## Au3 Ba1 Ge1(100) surface in #107, 4.7 Å slab
AM05 results
electron work function: 3.00 eV